1. CO2* on CO-precovered Ni-terminated δ-Ni2Si(100) (cell axes ordered b < a < c, 5.7 CO per nm²), periodic surface cell of 1.05 square nanometres: rev-vdW-DF2 r(O–C) within the adsorbate 1.17 Å